First-principles data

r²SCAN+SOC predicts that Mg<sub>3</sub>Y<sub>4</sub>Ru<sub>2</sub> (space group P2/m) has a DOS within ~0.4 eV of E<sub>F</sub> of 0.745 states/eV per atom.
hybrid DFT (HSE06) predicts that Ru<sub>3</sub>Pt<sub>3</sub>Ag<sub>4</sub>Cu<sub>4</sub> (space group P-1) has a DOS within ~0.4 eV of E<sub>F</sub> of 0.473 states/eV per atom and a Pt<sub>3</sub>Ag<sub>2</sub>Cu<sub>2</sub>–Ru<sub>3</sub>Ag<sub>2</sub>Cu<sub>2</sub> mixing energy (C2/m endmembers as reference) of 4.582 meV/atom.
WC gives YAlSi<sub>2</sub> (space group P-3m1) a DOS within ~0.4 eV of E<sub>F</sub> of 0.304 states/eV per atom.
hybrid DFT (HSE06) predicts that Sc<sub>2</sub>Mn<sub>2</sub>SiGe (space group Pmn2<sub>1</sub>) (remark: not the ground state) has a DOS within ~0.4 eV of E<sub>F</sub> of 0.381 states/eV per atom, a degree of spin polarisation around E<sub>F</sub> of -60.82 %, a maximum site-projected spin moment of 4.172 μ_B and a ScMnSi–ScMnGe mixing energy (Pnma endmembers as reference) of -0.402 meV/atom.
hybrid DFT (HSE06) predicts that La<sub>2</sub>Cu<sub>4</sub>As<sub>3</sub> (space group I-4m2) has a DOS within ~0.4 eV of E<sub>F</sub> of 0.334 states/eV per atom.
optB88-vdW gives α′-Ag<sub>3</sub>In (space group Pm-3m) a DOS within ~0.4 eV of E<sub>F</sub> of 0.295 states/eV per atom.
hybrid DFT (HSE06) predicts that Bi substituting for Ta in HfTaN (space group P4/nmm) (1 in 8) has a DOS within ~0.4 eV of E<sub>F</sub> of 0.401 states/eV per atom.
DFT (r2SCAN) predicts that a neutral missing S atom (4-fold site) in Sc<sub>2</sub>HfS<sub>4</sub> (space group Cmmm) (supercell size: 28 atoms) has a DOS within ~0.4 eV of E<sub>F</sub> of 0.422 states/eV per atom.
DFT (LDA) gives Hf<sub>4</sub>GePN<sub>2</sub> (space group P-6m2) a DOS within ~0.4 eV of E<sub>F</sub> of 0.339 states/eV per atom.
r²SCAN+rVV10 gives Sc substituting for Ti in TiS (space group P63/mmc) (1 in 18) a DOS within ~0.4 eV of E<sub>F</sub> of 0.610 states/eV per atom.
hybrid DFT (HSE06) gives Pb substituting for In (site 7 of 7) in In7AsSb6 (space group Cm) (1 in 21) a DOS within ~0.4 eV of E<sub>F</sub> of 0.080 states/eV per atom.
DFT (r2SCAN) gives a neutral missing W atom (next to 1 Ge and 9 Si) in W<sub>3</sub>GeSi<sub>5</sub> (space group Fmm2) (supercell size: 27 atoms) a DOS within ~0.4 eV of E<sub>F</sub> of 0.153 states/eV per atom.
SCAN+rVV10 gives Sb substituting for Bi (site 1 of 2) in Ni2InBi (space group P-6m2) (1 in 9) a DOS within ~0.4 eV of E<sub>F</sub> of 0.612 states/eV per atom.
r²SCAN+rVV10 gives In<sub>3</sub>Se<sub>4</sub> (space group R-3m) a DOS within ~0.4 eV of E<sub>F</sub> of 0.171 states/eV per atom.
DFT (PBEsol) gives MgRuRhSi (space group F-43m) a DOS within ~0.4 eV of E<sub>F</sub> of 0.387 states/eV per atom.
hybrid DFT (HSE06) gives a neutral Fe-on-Si antisite defect in FeAlSi (space group I4mm) (supercell size: 27 atoms) a DOS within ~0.4 eV of E<sub>F</sub> of 0.120 states/eV per atom, a degree of spin polarisation around E<sub>F</sub> of 70.79 %, a total magnetic moment per cell of 13 μ_B and a maximum site-projected spin moment of 3.119 μ_B.